gaseous Mo(CH3O)2Cp2 by ωB97X-D3(BJ) => dipole moment μ 3.49 D
clean Mo(110), band of the bend of CH bonded to two C and O (mixed with the C-C stretch of CH3 bonded to C; the lower in wavenumber of 2 such; one mode per cell) at the reacting site after the step AlMe2(OiPr) → AlMe(OiPr)* + Me*, 1.1 nm² cell by rev-vdW-DF2 (remark: not checked against measurements; the product may have lower forms) => surface-normal component of the infrared intensity per cell 0.5 km/mol
theta-aluminum oxide, Hf–F defect pair (Hf(Al)–F(O)), in its lowest form at each charge by DD-r²SCAN (remark: not checked against measurements) => relaxation volume for q = -2, EF at the VBM 17.1 Å3, charge-state -2 relaxation volume, Fermi level pinned to the conduction band edge 2.6 Å3, strain derivative of the defect formation energy, dE_f/dε, for biaxial tension in the (001) plane, q = -2, EF at the VBM -314 meV/%, linear coefficient of E_f(ε) for uniaxial stress in the [100] direction, ε > 0 in tension, charge state -2, εF at the VBM -129 meV/%
zinc blende ZnS with Mg on 25% of the cation sites, stress-free, one quasi-random Zn36Mg12S48 cell by DFT (PBEsol) (remark: not checked against measurements) => total energy relative to the wurtzite structure 0.5 meV per formula unit